DFT results

the reaction Ir(cod)(Cp)* → Ir(Cp)* + cod* on Ir(211) precovered with 7.7 NH per nm², 1.82 nm² cell, cod: 1,5-cyclooctadiene by harmonic transition-state theory on optB88-vdW//rev-vdW-DF2 (remark: the same calculation in rev-vdW-DF2 missed its lab check on clean surfaces' barriers; an adsorbate's ring lies on the surface, and has nearly left its metal; DFT didn't follow the whole path; may be too fast, as any rise to the separated fragments isn't counted) → log10 of the forward rate constant in s⁻¹ at 200 °C -6.1, log10 of the forward rate constant in s⁻¹ at 300 °C -2.2, log10 of the forward rate constant in s⁻¹ at 400 °C 0.4